Computed values

At the ωB97M-V//ωB97X-D3(BJ) level, gas-phase bond cleavage in AsH2⁻ yielding AsH + H⁻ (remark: not checked against measurements) shows a dissociation energy at 0 K of 3.36 eV.